First-principles data

compound & system & theory & migration barrier for Li by vacancies along the easiest path, by a learned potential [eV] \\
\hline
gamma-lithium boron nitride & ion: Li, by: vacancy, directions: 1 & a learned potential (on structures that it relaxed and DFT didn't) & 0.35 \\